Simulation summary

We ran rev-vdW-DF2 on ZnSnO2 (Imma) and found that its electron band mass is 0.26 m0.

We ran GLLB-SC on ordered Ge0.5Si0.5O2 (Cmmm, no. 65) (at 6 GPa) and found that its electron band mass is 0.38 m0.

We ran vdW-DF2 on Ti2GeO6 (C2, no. 5) and found that its electron band mass is 1.75 m0.

We ran LDA on TiSi7C8 (P3m1, no. 156) and found that its electron band mass is 1.19 m0.

When MgSnO2 (P4mm, no. 99) (at 2 GPa) is calculated with r2SCAN+D3(BJ), the electron band mass is 1.15 m0.

We ran PBE on Rb4SeS4 (P-43m, no. 215) and found that its electron band mass is 1.84 m0.

When LiBiHf2O6 (C2/m, no. 12) is calculated with PW91, the electron band mass is 1.58 m0.

We ran r2SCAN+rVV10 on HfCSi4N8 (Pm) (remark: doubtful) and found that its electron band mass is 0.65 m0.